Simulation summary

crystal & symmetry & system & theory & result \\
\hline
YAuSi & P-6m2 & 197Au Mössbauer spectrum & r²SCAN & nuclear quadrupole splitting of Au 2.82 mm/s; main component V$_{zz}$ of the EFG tensor at Au 26.6 ×10²¹ V/m²; asymmetry parameter of the electric field gradient at Au 0.00 \\
monoclinic Ba$_8$IrF$_2$ & C2/m & 193Ir Mössbauer effect & r²SCAN+rVV10 & nuclear quadrupole splitting of Ir 0.92 mm/s; main component V$_{zz}$ of the EFG tensor at Ir 5.99 ×10²¹ V/m²; asymmetry parameter of the electric field gradient at Ir 0.07 \\
orthorhombic Rb$_3$AuAt$_2$ & Immm & 197Au Mössbauer effect & r²SCAN+rVV10 & nuclear quadrupole splitting of Au 0.18 mm/s; main component V$_{zz}$ of the EFG tensor at Au 1.74 ×10²¹ V/m²; asymmetry parameter of the electric field gradient at Au 0.16 \\
La3AuS6 & P-1 & 197Au Mössbauer spectrum & r²SCAN+rVV10 & nuclear quadrupole splitting of Au 2.15 mm/s; main component V$_{zz}$ of the EFG tensor at Au 19.6 ×10²¹ V/m²; asymmetry parameter of the electric field gradient at Au 0.46 \\
orthorhombic BaIrAl$_4$ & Pmma & 193Ir Mössbauer effect & r²SCAN & nuclear quadrupole splitting of Ir 1.87 mm/s; main component V$_{zz}$ of the EFG tensor at Ir 11.0 ×10²¹ V/m²; asymmetry parameter of the electric field gradient at Ir 0.79 \\
MoIrPt2 & Pmm2 & 193Ir Mössbauer spectrum & r²SCAN & nuclear quadrupole splitting of Ir -0.50 mm/s; main component V$_{zz}$ of the EFG tensor at Ir -3.26 ×10²¹ V/m²; asymmetry parameter of the electric field gradient at Ir 0.04 \\
monoclinic Ba$_5$AuP & P2$_1$/m & 197Au Mössbauer effect & r²SCAN+rVV10 & nuclear quadrupole splitting of Au -1.58 mm/s; main component V$_{zz}$ of the EFG tensor at Au -14.8 ×10²¹ V/m²; asymmetry parameter of the electric field gradient at Au 0.24 \\
tetragonal Y$_2$Ni$_3$AuGe$_4$ & P$\bar{4}$m2 & 197Au Mössbauer effect & r²SCAN & nuclear quadrupole splitting of Au -0.34 mm/s; main component V$_{zz}$ of the EFG tensor at Au -3.18 ×10²¹ V/m²; asymmetry parameter of the electric field gradient at Au 0.00 \\
Mg4Pt2Au & R-3m & 197Au Mössbauer spectrum & r²SCAN & nuclear quadrupole splitting of Au 0.23 mm/s; main component V$_{zz}$ of the EFG tensor at Au 2.19 ×10²¹ V/m²; asymmetry parameter of the electric field gradient at Au 0.00 \\
Zr3Ir2AuAl3 & P-62m & 197Au Mössbauer spectrum & r²SCAN & nuclear quadrupole splitting of Au 2.62 mm/s; main component V$_{zz}$ of the EFG tensor at Au 24.7 ×10²¹ V/m²; asymmetry parameter of the electric field gradient at Au 0.00 \\
Zr3IrAl3 & Cmcm & 193Ir Mössbauer spectrum & r²SCAN & nuclear quadrupole splitting of Ir 3.62 mm/s; main component V$_{zz}$ of the EFG tensor at Ir 20.9 ×10²¹ V/m²; asymmetry parameter of the electric field gradient at Ir 0.87 \\
tetragonal AuSn$_3$ & I$\bar{4}$2m & 197Au Mössbauer effect & r²SCAN & nuclear quadrupole splitting of Au 0.92 mm/s; main component V$_{zz}$ of the EFG tensor at Au 8.49 ×10²¹ V/m²; asymmetry parameter of the electric field gradient at Au 0.35 \\
orthorhombic CoIrPd & Pmmn & 193Ir Mössbauer effect & r²SCAN & nuclear quadrupole splitting of Ir 0.90 mm/s; main component V$_{zz}$ of the EFG tensor at Ir 5.84 ×10²¹ V/m²; asymmetry parameter of the electric field gradient at Ir 0.01 \\
Y5Rh2Ir & Pbam & 193Ir Mössbauer spectrum & r²SCAN & nuclear quadrupole splitting of Ir 4.57 mm/s; main component V$_{zz}$ of the EFG tensor at Ir 25.8 ×10²¹ V/m²; asymmetry parameter of the electric field gradient at Ir 0.98 \\
orthorhombic Au(AsF$_6$)F & Imma & 197Au Mössbauer effect & r²SCAN & nuclear quadrupole splitting of Au 2.52 mm/s; main component V$_{zz}$ of the EFG tensor at Au 22.8 ×10²¹ V/m²; asymmetry parameter of the electric field gradient at Au 0.52 \\
orthorhombic Y$_2$IrPdIn$_4$ & Amm2 & 193Ir Mössbauer effect & r²SCAN & nuclear quadrupole splitting of Ir 1.52 mm/s; main component V$_{zz}$ of the EFG tensor at Ir 8.58 ×10²¹ V/m²; asymmetry parameter of the electric field gradient at Ir 0.97 \\